DFT results

La2ThAl in Cmcm, no. 63
functional: phonons alone in PBEsol, at 300 K
electron mean free path λ (300 K): 1.2 nm